Simulation summary

amorphous MoO3 with 4.1 OH per nm² (a model of molybdenum's native oxide), carrying the product of O-H* + MoCl5 → O-MoCl4* + HCl (with that O pulled off the surface), reaction MoOCl4* + H2 → MoHOCl3* + HCl, supercell area 1.46 nm², p_gas = 10 Pa
functional: transition-state theory on rev-vdW-DF2//r2SCAN+rVV10
remark: not checked against measurements; an approximate top, which may be no true saddle; one patch of a glass that a learned potential made; the precursor's own reaction is doubtful; with estimated vibrations
log10 of the net turnover frequency in s⁻¹ at 150 °C, neglecting competing reactions: -12.8
log10 of the net turnover frequency in s⁻¹ at 250 °C, neglecting competing reactions: -9.6
log10 of the net turnover frequency in s⁻¹ at 350 °C, neglecting competing reactions: -7.4
log10 of the net turnover frequency in s⁻¹ at 450 °C, neglecting competing reactions: -5.8

bare TiN(100) surface, Mo(CO)6 adsorbed on a full inhibitor layer of CF3COOH (bound by CF3COOH → C2O2F3* + ½ H2; 5.6 per nm²), supercell area 1.78 nm², p_gas = 10 Pa
functional: transition-state theory on optB88-vdW//r2SCAN+rVV10
remark: not checked against measurements; with estimated vibrations
log10(θ) at adsorption-desorption equilibrium for the intact molecule, 250 °C, reactions ignored: -9.0

clean Ru(0001) surface, reaction [C2H5S]* + Ru(tmm)(CO)3 → [C2H5S]Ru(tmm)(CO)2* + CO (Ru(tmm)(CO)3 = tricarbonyl(trimethylenemethane)ruthenium) at a full inhibitor layer of diethyl sulfide (bound by Et2S → C2H5S* + C2H5*; 2.5 per nm²), supercell area of 1.57 nm²
functional: r2SCAN+rVV10
remark: an unconfirmed saddle
Bader charge of the reacting S atom at the transition state: -0.32 e
Bader charge of the reacting Ru atom at the transition state: 0.84 e
Bader charge of the reacting C atom at the transition state: 0.61 e

clean W(110) surface, reaction HfCp2Cl2 → C10H9Cl2Hf* + H* (by C-H scission; HfCp2Cl2 = dichlorobis(cyclopentadienyl)hafnium) at a full inhibitor layer of aniline (bound by aniline → C6H6N* + ½ H2; 2.7 per nm²), supercell area 1.48 nm², p_gas = 10 Pa
functional: transition-state theory on optB88-vdW//r2SCAN+rVV10
remark: not checked against measurements; assumes that the H is carried off; with estimated vibrations
log10 of the net turnover frequency in s⁻¹ at 150 °C, neglecting competing reactions: -11.6
log10 of the net turnover frequency in s⁻¹ at 250 °C, neglecting competing reactions: -9.8
log10 of the net turnover frequency in s⁻¹ at 350 °C, neglecting competing reactions: -8.5

pristine tetragonal W2N(001) adopting the β-Mo2N structure, reaction MoO2Cl2 → MoO2Cl* + Cl* at a full inhibitor layer of (dimethylamino)trimethylsilane (bound by SiMe3(NMe2) → SiC5H14N* + ½ H2; 2.0 per nm²), less one molecule per cell,, supercell area 1.46 nm², p_gas = 10 Pa
functional: transition-state theory on r2SCAN+rVV10
remark: not checked against measurements; its electronic state is in doubt; the slab has a lower form; with estimated vibrations
log10 A (s⁻¹), reaction from the adsorbed state, 400 °C: 13.2
decadic logarithm of the rate coefficient in s⁻¹ for reaction out of the adsorbed state at 400 °C: 5.9

amorphous HfO2 with 6.7 OH/nm², reaction [C3H7O]* + Hf(NMe2)4 → NMe2* + [C3H7O]Hf(NMe2)3 (Hf(NMe2)4 = tetrakis(dimethylamido)hafnium) at a full inhibitor layer of isopropanol (bound by iPrOH + OH* → C3H7O* + H2O; 5.0 per nm²), less one molecule per cell,, supercell area 1.19 nm², p_gas = 10 Pa
functional: transition-state theory on HSE06-D3(BJ)//r2SCAN+rVV10
remark: not checked against measurements; an unconfirmed saddle; one patch of a glass that a learned potential made; with estimated vibrations
decadic logarithm of the rate coefficient in s⁻¹ for reaction out of the adsorbed state at 250 °C: -23.3

clean Ir(111) surface, tetrakis(dimethylamido)hafnium adsorbed on a full inhibitor layer of (dimethylamino)trimethylsilane (bound by SiMe3(NMe2) → SiC5H14N* + ½ H2; 1.9 per nm²), supercell area of 1.59 nm²
functional: transition-state theory on r2SCAN+rVV10
remark: not checked against measurements; with estimated vibrations
Arrhenius activation energy Ea,des for desorption of the intact molecule, T = 250 °C: 0.78 eV
log10 of the pre-exponential factor for molecular desorption in s⁻¹ at 250 °C: 19.1
log10 of the rate constant for non-dissociative desorption in s⁻¹ at 150 °C: 9.8
log10 of the rate constant for non-dissociative desorption in s⁻¹ at 250 °C: 11.6
log10 of the rate constant for non-dissociative desorption in s⁻¹ at 350 °C: 12.8

amorphous Al2O3 with 7.2 OH/nm², reaction O-H* + SiMe2Cl2 → O-SiMe2Cl* + HCl (SiMe2Cl2 = dichlorodimethylsilane), supercell area 1.11 nm², p_gas = 10 Pa
functional: transition-state theory on rev-vdW-DF2//r2SCAN+rVV10
remark: this method missed its lab check on sticking probabilities; a lower path may exist; an adduct forms first, over the path's highest saddle; one patch of a glass that a learned potential made; the adsorbed product is no minimum; the slab has a lower form
log10 of the net turnover frequency in s⁻¹ at 150 °C, neglecting competing reactions: -0.4
log10 of the net turnover frequency in s⁻¹ at 250 °C, neglecting competing reactions: -0.5
log10 of the net turnover frequency in s⁻¹ at 350 °C, neglecting competing reactions: -0.6
log10 of the net turnover frequency in s⁻¹ at 450 °C, neglecting competing reactions: -0.7

OH/H-terminated Si(100)-(2×1) (one of each per dimer, all OH on the same side of the dimer row), reaction O-H* + Ru(tmm)(CO)3 → O-Ru(CO)3(tmm·H)* (Ru(tmm)(CO)3 = tricarbonyl(trimethylenemethane)ruthenium), supercell area of 1.18 nm²
functional: rev-vdW-DF2//r2SCAN+rVV10
remark: r2SCAN+rVV10 missed its lab check on barriers
activation energy Ea referenced to the adsorbed state: 0.98 eV
saddle-point energy relative to the isolated reactants: 0.47 eV

bare Co(0001), reaction HfCp2Me2 → Hf(C5H5)2Me* + Me* (HfCp2Me2 = bis(cyclopentadienyl)dimethylhafnium), 0.84 nm² cell
functional: RPBE//r2SCAN+rVV10
remark: not checked against measurements
annealed-surface reaction energy, separated reactants to adsorbed products: 0.78 eV

wurtzite CoO(0001) with 5.7 bridging OH per nm² (a model of cobalt's native oxide), H2O adsorbed on a full inhibitor layer of ethanol (bound by EtOH + OH* → C2H5O* + H2O; 5.7 per nm²), 1.40 nm² cell
functional: rev-vdW-DF2//r2SCAN+rVV10
remark: r2SCAN+rVV10 missed its lab check on layers' densities and losses; includes a rearrangement of the surface; the reference surface relaxed to a lower form; this method nearly closes the oxide's gap
molecular adsorption energy (negative if bound): -0.74 eV

bare Cu(100), reaction [C4H9S]* + HfCl4 → Cl* + [C4H9S]HfCl3 at a full inhibitor layer of butanethiol (bound by BuSH → C4H9S* + ½ H2; 5.9 per nm²), less one molecule per cell,, 1.01 nm² cell
functional: optB88-vdW//r2SCAN+rVV10
remark: not checked against measurements; the reference layer relaxed to a lower form; the top may be a constrained point on the way into the layer
saddle-point energy relative to the isolated reactants: 0.29 eV

amorphous SiO2 with 4.1 OH/nm², reaction O-H* + Mn(EtCp)2 → O-Mn(EtCp)* + EtCpH (Mn(EtCp)2 = bis(ethylcyclopentadienyl)manganese), supercell area of 1.45 nm²
functional: r2SCAN+rVV10
remark: one patch of a glass that a learned potential made; the slab has a lower form
H–C separation at the saddle point for the bond that forms: 1.42 Å
Mn–O separation at the saddle point for the bond that forms: 2.12 Å
dTS(O–H) of the bond cleaved in the reaction: 1.22 Å
Mn-C interatomic distance at the TS geometry (min. of 5 bonds broken in the reaction): 2.27 Å
longest manganese–carbon distance in the transition state among the 5 such bonds broken in the reaction: 3.14 Å
lower limit of the transition-state imaginary frequency: 1010 1/cm

Si0.5Ge0.5(100)-(2×1) with the dangling bond of each dimer atom saturated by one H, reaction Si-H* + Hf(NEtMe)4 → Si-Hf(NEtMe)3* + HNEtMe (Hf(NEtMe)4 = tetrakis(ethylmethylamido)hafnium), supercell area 1.22 nm², p_gas = 10 Pa
functional: transition-state theory on ωB97M-V//r2SCAN+rVV10
remark: r2SCAN+rVV10 missed its lab check on sticking probabilities; crowded by its periodic images; one random arrangement of the alloy; with estimated vibrations
decadic logarithm of the rate coefficient in s⁻¹ for reaction out of the adsorbed state at 250 °C: 4.0

amorphous Si3N4 surface with 4.3 NH2 nm⁻² and 4.3 NH nm⁻², reaction N-H* + MoCl5 → N-MoCl4* + HCl at a full inhibitor layer of phenol (bound by phenol → C6H5O* + H*; 1.7 per nm²), less one molecule per cell,, supercell area of 1.16 nm²
functional: r2SCAN+rVV10
remark: not checked against measurements; its edge-sharing tetrahedra may be unusually reactive; one patch of a glass that a learned potential made; the slab has a lower form
saddle-point energy relative to the isolated reactants: -0.93 eV
ΔETS, inhibited minus uninhibited surface, each at its best site: 0.06 eV
reaction energy with the products still adsorbed, referenced to the separated reactants: -1.26 eV
reaction energy from the separated reactants to the separated products: -0.92 eV